DFT results

At the r²SCAN level, cubic Ti₃TaC₄ in Pm3̄m, no. 221 shows an average vibrational frequency of the titanium atoms of 292 1/cm, an average vibrational frequency of the tantalum atoms of 162 1/cm and an average vibrational frequency of the carbon atoms of 598 1/cm.
According to r2SCAN+rVV10, cubic ordered InSb₀.₇₅As₀.₂₅ in P4̄3m, no. 215 has an average vibrational frequency of the indium atoms of 115 1/cm, an average vibrational frequency of the antimony atoms of 124 1/cm and an average vibrational frequency of the arsenic atoms of 161 1/cm.
At the r2SCAN+rVV10 level, orthorhombic ordered CdTe₀.₇₅Se₀.₂₅ in Pmm2, no. 25 shows an average vibrational frequency of the cadmium atoms of 96 1/cm, an average vibrational frequency of the tellurium atoms of 108 1/cm and an average vibrational frequency of the selenium atoms of 142 1/cm.
At the r²SCAN level, trigonal Sr₃Cu₂Zn₂As₄ in P3̄m1, no. 164 shows an average vibrational frequency of the strontium atoms of 116 1/cm, an average vibrational frequency of the copper atoms of 136 1/cm, an average vibrational frequency of the zinc atoms of 128 1/cm and an average vibrational frequency of the arsenic atoms of 153 1/cm.